We ran MS1 on MnSn2O2Cl2 (C2/m) (parallel (FM) spin order) and found that its net moment is 0.71 μB/atom.